First-principles data

compound, system, method, shortest bond from adsorbate Ta to surface Ir [Å]
TaCl5 adsorbed on bare Ir(111), "coverage 0.98 per nm², intact", rev-vdW-DF2, 2.53